First-principles data

- EuGeSiZn2 in Cmcm, No. 63: mBEEF (remark: doubtful: it includes the strain energy of another functional's geometry) formation energy -0.35 eV per atom
- BeP2 in C2/c: WC (remark: doubtful: it includes the strain energy of another functional's geometry) formation energy -0.35 eV per atom